Compound; Symmetry; Theory; Magnetic moment [μB/atom]
Pb3S2I2; C2/m; HSEsol; 0.00